Calculated properties

ordered MgS$_{0.6}$Se$_{0.4}$ (space group Cm, monoclinic), (010) face, 4.1 Å thick film
functional: DFT (PBE)
remark: doubtful: it includes the strain energy of another functional's geometry
surface energy: 0.44 J m⁻²

ordered Mg$_{0.5}$Zn$_{0.5}$Se (space group P3m1, trigonal), (11$\bar{2}$0) face, 10.4 Å thick film
functional: PBE+D3(BJ)
remark: doubtful: it includes the strain energy of another functional's geometry
surface energy: 0.54 J m⁻²